r²SCAN+rVV10 run on tetragonal In₇AsP₆ in I4̄m2 finished: bulk modulus = 69 GPa
r²SCAN+rVV10 run on monoclinic W₂YTlO₈ in C2/c finished: bulk modulus = 114 GPa
r²SCAN+rVV10 run on monoclinic Zr₆CuBi₆S₁₉Cl₅ in P2₁/m finished: bulk modulus = 31 GPa
DFT-r2SCAN run on monoclinic Cr₂AgF₇ in C2/c finished: bulk modulus = 50 GPa
DFT-PBEsol run on Hf3MnCu3Be2 in P-62m finished: bulk modulus = 137 GPa
DFT-r2SCAN run on hexagonal BeMgSi₂O₃N₂ in P6₃/mmc finished: bulk modulus = 97 GPa
DFT-r2SCAN run on orthorhombic CdAgBa₃S₃F₃ in C222 finished: bulk modulus = 54 GPa
r²SCAN+D4 run on YSb4Te2 in R-3m finished: bulk modulus = 38 GPa
DFT-PBEsol run on KTlLa4O4Te3 in I4mm finished: bulk modulus = 42 GPa
r²SCAN+U run on tetragonal Mo₃Ba₄O₁₀ in I4/mmm finished: bulk modulus = 140 GPa
r²SCAN+rVV10 run on tetragonal ZnCd₂Li₆Si₃Se₁₂ in I4̄ finished: bulk modulus = 39 GPa
r²SCAN+rVV10 run on Y2PtN2 in I4/mmm finished: bulk modulus = 169 GPa